{"compound": "the reaction SiH4* → SiH3* + H* on Mo(110) precovered with 3.6 Br per nm²", "system": "1.12 nm² cell", "method": "RPBE//rev-vdW-DF2", "apparent activation energy relative to the gas-phase reactant [eV]": -1.38}
{"compound": "gas-phase reaction HfCp2Cl2 + SiH3OH → Hf(OSiH3)CpCl2 + CpH", "system": "second reactant: a molecular model of a lone silanol, in its smallest model; surface modeled: silica", "method": "PW6B95-D3(BJ)//ωB97X-D3(BJ)", "remark": "not checked against measurements", "enthalpy change of the reaction at 298 K [kJ/mol]": -4.7}
{"compound": "a-Al2O3 (7.2 OH/nm²)", "system": "reaction [C2H5S]* + MoO2Cl2 → Cl* + [C2H5S]MoO2Cl at a full inhibitor layer of ethanethiol (bound by EtSH + OH* → C2H5S* + H2O; 4.5 per nm²), less one molecule per cell,, simulation cell cross-section 1.11 nm²", "method": "r²SCAN+rVV10", "remark": "one patch of a glass that a learned potential made; the slab has a lower form", "reacting Mo···S separation at the transition state [Å]": 2.37, "reacting Cl···Al separation at the transition state [Å]": 2.32, "reacting Mo···Cl separation at the transition state [Å]": 2.69, "reacting S···Al separation at the transition state [Å]": 2.86}
{"compound": "otherwise clean Si(001)-(2×1) with a Ge top layer", "system": "reaction GeH2* → Ge* + H2(g) (elimination from an adsorbed fragment; the group's H leaves with one of its own H atoms) bridging neighbouring atoms of two dimers in one row (Ge and Ge), periodic surface cell, 2.36 nm²", "method": "rev-vdW-DF2//r²SCAN+rVV10", "remark": "not checked against measurements; other bonds change too; the surface rearranged as it relaxed", "barrier height [eV]": 1.03, "reverse barrier from the adsorbed products [eV]": 1.05}
{"compound": "Cl atom transfer from adsorbed SiHCl2 to the Si-terminated CoSi2(111) surface, leaving SiHCl*", "method": "harmonic transition-state theory on r²SCAN+rVV10//rev-vdW-DF2", "remark": "the same calculation in rev-vdW-DF2 missed its lab check on barriers", "log10 kf(200 °C) in s⁻¹": 10.8, "log10 kf(300 °C) in s⁻¹": 11.2, "log10 kf(400 °C) in s⁻¹": 11.4, "300 °C reverse rate constant per site at unit coverages, log10(k/s⁻¹)": 9.2}
{"compound": "ZnGaInO4", "space_group": "No. 10", "system": "O vacancy paired with a H interstitial, cation-ordered structure, O site coordinated by 3 In + 1 Zn, average distance 2.12 Å, total magnetic moment 1 μB for q = +2 and 0 μB for q = +1, metastable configuration for q = +1", "method": "HISS", "remark": "one charge is never the lowest (negative U); the pair isn't bound at some charges; one vibration describes it poorly; such values missed their lab check", "Huang–Rhys factor in charge state +2, starting from the geometry of charge state +1": 64, "effective phonon energy at charge +2, +2/+1 configuration coordinate [meV]": 20, "Huang–Rhys factor in charge state +1, starting from the geometry of charge state +2": 45, "effective phonon energy at charge +1, +2/+1 configuration coordinate [meV]": 19, "emission FWHM at 0 K for hole capture in charge state +1 [eV]": 0.43}
{"compound": "elementary step Al(CH3CH(CH2)CH3)3* + ScCl3* → Al(CH3CH(CH2)CH3)3Cl* + ScCl2* on Al3Sc(111) with mixed Al/Sc termination", "method": "RPBE//rev-vdW-DF2", "remark": "this method puts whole depositions too far uphill", "reaction energy at infinite separation of the adsorbed species [eV]": 0.84}
{"compound": "interstitial O in amorphous In-Ga oxide (In:Ga = 1:5)", "system": "at a site where it rests at charge 0 as a peroxide ion, with O bonded to Ga at 1.91 Å, Ga at 2.04 Å, and O bonded to Ga at 2.08 Å, Ga at 2.21 Å", "method": "r2SCAN meta-GGA", "remark": "a learned potential made the glass; not checked against measurements, and a related check on crystals missed; a single hole may be bound too weakly; one site in one model; includes a lasting rearrangement of the glass", "acceptor level (0/-) below Ec [eV]": 0.78, "double acceptor level (-/2-) below Ec [eV]": 1.21, "acceptor ionization energy (0/-) [eV]": 1.30, "double acceptor level (-/2-) above Ev [eV]": 0.86}
{"compound": "an adlayer of NH2 on Al/Rh-terminated RhAl(110)", "system": "1.01 nm² cell", "method": "optB88-vdW//rev-vdW-DF2", "remark": "not checked against measurements; the surface itself rearranges", "average formation energy per adsorbate with respect to NH3 and H2 gases, 11.9 adsorbates/nm² [eV]": -0.07, "average formation energy per adsorbate with respect to NH3 and H2 gases, 13.8 adsorbates/nm² [eV]": 0.02}
{"compound": "perovskite CaTiO3", "system": "(111) film at -2% biaxial strain, space group P21/c", "method": "r²SCAN+rVV10", "remark": "not checked against measurements", "effective CN of Ti atoms": 6, "max. Ti displacement from ideal site [Å]": 0.00, "max. O displacement from ideal site [Å]": 0.46}
{"compound": "an adatom of Pt on free-standing monolayer 1T-PtSe2", "method": "rev-vdW-DF2", "remark": "not checked against measurements", "binding energy of the free neutral atom to the sheet (positive if bound) [eV]": 3.59}
{"compound": "N in place of one Cu atom 2.5 Å below the Cu(110) surface", "system": "N relaxes off the site", "method": "r²SCAN+rVV10 on rescaled rev-vdW-DF2 geometries", "remark": "the same calculation in rev-vdW-DF2 missed its lab check on pure metals; metastable, as a structure with a displaced host atom lies lower", "substitutional impurity formation energy (μ_N set by gaseous NH3 minus 3/2 H2, μ_Cu by bulk solid Cu) [eV]": 3.63, "segregation energy relative to the equivalent site 3.7 Å below the surface (negative if this site is favored) [eV]": -0.09}
{"compound": "gaseous GeCp2⁻", "system": "doublet, rearranged, anion of: bis(cyclopentadienyl)germanium", "method": "ωB97X-D3(BJ)", "Hirshfeld charge q(Ge) [e]": -0.06, "spin population (Hirshfeld) of the germanium atom": 0.77}
{"compound": "reaction Ru(C6H6)(tmm)* + O* → Ru(cyclo[CCHCHCHCHCH])(tmm)* + OH* on Ru(0001)", "system": "tmm: trimethylenemethane", "method": "rev-vdW-DF2", "remark": "this method puts whole depositions too far uphill", "reaction energy at infinite separation of the adsorbed species [eV]": -2.45}
{"compound": "electron-induced loss of a singly charged fluorine cation from gas-phase GeF2Cl leaving neutral GeFCl and 2 free electrons", "method": "CCSD(T)//ωB97X-D3(BJ)", "remark": "not checked against measurements", "minimum energy thermochemically required for the reaction at 0 K [eV]": 20.37}
{"compound": "AbA CaC AbA-stacked WSe2/MoSe2/WSe2 heterotrilayer", "system": "stacking sequence read from the bottom up, capital letters denote anions, lattice-matched by strain", "method": "rev-vdW-DF2", "remark": "not checked against measurements", "van der Waals gap between the facing atomic planes of layers 1 and 2 from the bottom [Å]": 3.173, "van der Waals gap between the facing atomic planes of layers 2 and 3 from the bottom [Å]": 3.173}